Calculated properties

## Ru₂Re(NH₃)₁₀Cl₁₀ in C2/m
r²SCAN+rVV10 results
magnetization M: 0.00 μB/atom

## C10H20CuN2O6 in P21/c
r²SCAN+rVV10 results
magnetization M: 0.03 μB/atom

## NiPd₄Cu₃ in P4/mmm
r2SCAN meta-GGA results
magnetization M: 0.00 μB/atom

## CrTe2I in C2/m
r²SCAN+rVV10 results
magnetization M: 0.00 μB/atom